DFT results

SrAg2GeS2Se2 (space group P1), P1 order with 50% unlike pairs | HSE06 hybrid DFT | theoretical density 5.081 g/cm³ | average distance from each atom to its closest neighbor 2.442 angstrom | a 6.939 angstrom | unit-cell parameter b 7.164 angstrom | lattice parameter c 7.863 angstrom
Ti$_4$AuAsP$_2$ (space group P$\bar{6}$m2) | r2SCAN meta-GGA | theoretical density 6.548 g/cm³ | average distance from each atom to its closest neighbor 2.493 angstrom | a 3.496 angstrom | lattice parameter c 12.59 angstrom | average nearest-neighbor distance at the 6-coordinate P site 2.431 angstrom
ZnNi$_3$O$_4$ (space group Pm$\bar{3}$n) | r2SCAN meta-GGA | theoretical density 6.827 g/cm³ | average distance from each atom to its closest neighbor 1.925 angstrom | a 5.296 angstrom | average nearest-neighbor distance at the 8-coordinate Zn site 2.293 angstrom
Ba$_2$Ca$_2$LiZn (space group Amm2) | DFT (PBEsol) | theoretical density 3.101 g/cm³ | a 4.522 angstrom | unit-cell parameter b 4.394 angstrom
Ga2SiSe (space group Pmm2) | r2SCAN meta-GGA | theoretical density 4.423 g/cm³ | average distance from each atom to its closest neighbor 2.425 angstrom
MnGeSe$_4$ (space group C2/m), ferromagnetic (001) sheets with alternating magnetization | rVV10 | theoretical density 5.546 g/cm³ | average distance from each atom to its closest neighbor 2.518 angstrom
BaAsO3 (space group Fm-3m) | HSE06 hybrid DFT | theoretical density 6.688 g/cm³ | average distance from each atom to its closest neighbor 2.096 angstrom | a 8.025 angstrom | average nearest-neighbor distance at the 6-coordinate As site 2.006 angstrom
CsCoBr$_3$ (space group Pm$\bar{3}$m) | r2SCAN meta-GGA (remark: not the ground state) | theoretical density 4.932 g/cm³ | average distance from each atom to its closest neighbor 2.846 angstrom | a 5.257 angstrom | avg. 1NN shell distance (Co site) 2.629 angstrom
UAsS (space group P4/nmm) | DFT (PBEsol) | theoretical density 10.01 g/cm³ | average distance from each atom to its closest neighbor 2.723 angstrom | a 3.801 angstrom | lattice parameter c 7.924 angstrom | average nearest-neighbor distance at the 5-coordinate S site 2.740 angstrom [measured: density = 9.326 g/cm³ (PbFCl type, X-ray diffraction), a = 3.878, c = 8.164 Å (PbFCl type, X-ray diffraction)]
MgIrCuZn (space group Pmmm) | r2SCAN meta-GGA | theoretical density 10.41 g/cm³ | average distance from each atom to its closest neighbor 2.644 angstrom | a 3.617 angstrom | unit-cell parameter b 3.857 angstrom | lattice parameter c 3.951 angstrom | average nearest-neighbor distance at the 12-coordinate Ir site 2.694 angstrom
Nb$_2$AuAl$_3$ (space group R$\bar{3}$m) | r2SCAN meta-GGA | theoretical density 8.009 g/cm³ | average distance from each atom to its closest neighbor 2.669 angstrom | a 5.205 angstrom | lattice parameter c 12.29 angstrom | average nearest-neighbor distance at the 6-coordinate Au site 2.541 angstrom
Sn3S2Se2Te2 (space group P3m1) | r2SCAN+D3(BJ) | theoretical density 5.661 g/cm³ | average distance from each atom to its closest neighbor 2.722 angstrom | a 3.855 angstrom | avg. 1NN shell distance (Sn site) 2.723 angstrom
PbMn$_2$S$_6$ (space group P$\bar{3}$1m) | r2SCAN meta-GGA (remark: not the ground state) | theoretical density 4.604 g/cm³ | average distance from each atom to its closest neighbor 2.374 angstrom | a 6.211 angstrom | lattice parameter c 5.499 angstrom | average nearest-neighbor distance at the 6-coordinate Mn site 2.318 angstrom
Ru$_4$Co$_5$Ni (space group P$\bar{6}$m2) | DFT (PBEsol) | theoretical density 10.71 g/cm³ | average distance from each atom to its closest neighbor 2.470 angstrom | a 2.604 angstrom | lattice parameter c 20.01 angstrom | average nearest-neighbor distance at the 12-coordinate Ru site 2.584 angstrom
CrPd$_4$Au$_3$ (space group I4/mmm), ferromagnetic (110) sheets with alternating magnetization | DFT (PBEsol) | theoretical density 14.52 g/cm³ | average distance from each atom to its closest neighbor 2.744 angstrom
BaCaSn2O6 (space group P4/mmm) | r2SCAN meta-GGA | theoretical density 6.251 g/cm³ | average distance from each atom to its closest neighbor 2.194 angstrom | a 4.080 angstrom | lattice parameter c 8.152 angstrom | average nearest-neighbor distance at the 12-coordinate Ca site 2.843 angstrom